Simulation summary

[r²SCAN ΔSCF on r²SCAN+rVV10 geometries] hydroxylated α-Al₂O₃(0001) (15.3 bridging OH/nm²), surface Al atom (bonded to 6 O, and to Al of the adsorbate; 3.1 Å below the adsorbate-free surface's top heavy atom) beside the adsorbed product of the step O-H* + (O)2AlCl* → (O)3Al* + HCl (earlier: AlCl3 monomer binds at O-H and loses Cl as HCl, then the grafted group loses Cl as HCl to another O-H), at a coverage of 0.73/nm² (remark: its lab check passed, but had no case like this; its calibration, in a metal, may not carry over; the product may have lower forms): Al 2p3/2 BE (vs. E_vac of the adsorbate-free surface, one-point calibration to experiment) = 77.64 eV
[PBEsol ΔSCF on r²SCAN+rVV10 geometries] bare RuAl(110), surface Al atom (bonded to 6 Ru and 4 Al, and to O of the adsorbate; level with the adsorbate-free surface's top heavy atom) beside intact adsorbed acetylacetone (enol), coverage 1.00 per nm² (remark: its lab check passed, but had no case like this; its calibration, in a metal, may not carry over): Fermi-referenced Al 2p3/2 XPS binding energy calibrated to a single measured peak = 72.28 eV
[RPBE ΔSCF on r²SCAN+rVV10 geometries] bare NiAl(110), surface Al atom (bonded to 6 Ni and 2 Al, and to O of the adsorbate; 0.4 Å above the adsorbate-free surface's top heavy atom) beside intact adsorbed SiMe3(OMe), coverage 1.08 per nm² (remark: its lab check passed, but had no case like this; its calibration, in a metal, may not carry over): Fermi-referenced Al 2p3/2 XPS binding energy calibrated to a single measured peak = 72.92 eV